First-principles data

## intermetallic Ba2AgPd3Zn4 [C222, No. 21]
HSE12s results
volume per atom: 22.4 Å3/atom